{"compound": "tetragonal Ba3Ni2O6", "space_group": "I4/mmm", "system": "(100) biaxial strain, ε = -1.6%", "method": "r²SCAN", "mean density of states in a window of roughly ±0.4 eV centred on E_F [states/eV per atom]": 0.514, "spin polarization P close to the Fermi level [%]": 29.46, "largest single-site spin moment (m_max) [Bohr magnetons]": 0.953, "E_strain [meV per atom]": 4.231, "average of the two in-plane principal stresses (tension taken as positive) [GPa]": -2.624}